## NbTi₃Si₄ in Pmmm, neutral point defect V_{Si} (site 2 of 2), under -1.2% of biaxial strain in the (001) plane (on the ordered crystal's own axes), 32-atom cell, from the pure elements
PBE results
remark: doubtful: it includes the strain energy of another functional's geometry
defect formation enthalpy ΔHf: 1.8 eV

## Ga₃Bi₃Al₂O₁₂ in R3
PBEsol results
remark: doubtful: the cell and its end members may not have kept one structure
enthalpy of mixing ΔH_mix from the R3 end members Bi₃AlO₆ and Ga₃AlO₆: 45.05 meV atom⁻¹

## SnSi2Ge3 in Pmn21
r2SCAN results
cell parameter a: 4.050 angstrom
unit-cell parameter b: 12.21 angstrom
unit-cell edge length c: 5.708 angstrom

## AuAg₉In₂ in P4/mmm, neutral point defect V_{Ag} (site 1 of 4), 24-atom cell, from the pure elements
PET-MAD-S 1.6 (machine-learned potential) results
defect formation enthalpy ΔHf: 0.7 eV